First-principles data

Q: What does DFT (r2SCAN) give for a neutral rubidium monovacancy (v(Rb)) in tetragonal rubidium vanadium fluoride (Rb2VF4) in I4/mmm (28 atoms per supercell) (remark: doubtful)?
A: The total spin moment ms of the cell is 0.126 μ_B and the highest spin magnetic moment among all atomic sites is 2.235 μ_B.

Q: What does TM give for a sheet of NbCoTe2 in P3m1 (1 layer) (remark: doubtful)?
A: The E_vac − E_CBM is 4.44 eV.

Task: estimate the PET-OMAD-S (machine-learned potential) result for lead substituting for indium (Pb(In)) in cubic AuCu4In intermetallic in F-43m (site fraction 1/4).
Answer: substitution energy 0.73 eV

Q: What does hybrid DFT (HSE06) give for the (010) surface plane of monoclinic scandium selenide (Sc2Se3) in P21/m (film thickness 9.5 Å)?
A: The E_vac − E_CBM is 4.02 eV.

Q: What does hybrid DFT (HSE06) give for PtSi2 in Pnnm?
A: The density of states N(E) averaged over approximately EF ± 0.4 eV is 0.246 states/eV per atom.

Task: estimate the optB88-vdW result for the (110) surface of MgZrPdCu in F-43m (9.1 Å film).
Answer: density of states N(E) averaged over approximately EF ± 0.2 eV 0.793 states/eV per atom

Task: estimate the DD-RSH-CAM result for a neutral sodium monovacancy (V(Na)) (site 2 of 2) in rhombohedral sodium lithium scandium chloride (Na2LiScCl6) in R3 (40 atoms per supercell).
Answer: total spin moment ms of the cell 1 μ_B and highest spin magnetic moment among all atomic sites 0.137 μ_B

Q: What does hybrid DFT (HSE06) give for rhombohedral magnesium hafnium nitride (MgHfN2) in R-3m?
A: The calculated Eg is 2.27 eV.